crystal, space group, case, functional, remark, ¹⁷⁷Hf principal hyperfine coupling constant (smallest in magnitude) [MHz], intermediate-magnitude principal value of the ¹⁷⁷Hf hyperfine tensor [MHz], ¹⁷⁷Hf principal hyperfine coupling constant (largest in magnitude) [MHz]
polar orthorhombic HfO2, Pca2_1, "hafnium-site tantalum (TaHf), charge -1, spin 1, about C1 symmetry, nucleus: Hf with 7 O at 2.05 to 2.26 Å, 3.51 Å from the atom with the most spin", HSE06, hardly checked against measurements for such a metal; the electron may be partly the host's own; the isotropic part lacks core polarization, 5.23, 5.52, 6.04